{"compound": "Σ17 (530)[001] symmetric tilt boundary in bcc tungsten containing nitrogen impurities", "system": "interstitial, 3.42 solute atoms per nm²", "method": "PBEsol + spin-orbit coupling + Landauer transport", "remark": "the same calculation in r2SCAN missed its lab check on pure metals' clean boundaries; the solute changed the boundary's structure; the functionals differ widely on the added resistance; may not be converged", "specific resistance added to the clean boundary's [fΩ m²]": 0.030, "specific resistance [fΩ m²]": 1.65, "mean electron reflection probability [%]": 56.4, "Landauer conductance per area [×10¹⁵ S/m²]": 0.3411}
{"compound": "Sn substituting for Si at the (011) twin boundary in MnP-type NiSi", "system": "3.01 solute atoms per nm²", "method": "LAK + Landauer transport", "remark": "the same calculation in r2SCAN missed its lab check on pure metals' clean boundaries; may not be converged", "specific resistance added to the clean boundary's [fΩ m²]": 0.23, "specific resistance [fΩ m²]": 2.12, "mean electron reflection probability [%]": 54.2, "Landauer conductance per area [×10¹⁵ S/m²]": 0.2561}